Computed values

Task: estimate the HSE06 result for triclinic Sc2TaNbO8 in P-1, No. 2.
Answer: highest zone-center phonon frequency of the computed cell 864.2 cm-1

Task: estimate the r²SCAN result for NaAlTe2 in I4/mcm.
Answer: highest zone-center phonon frequency of the computed cell 344.2 cm-1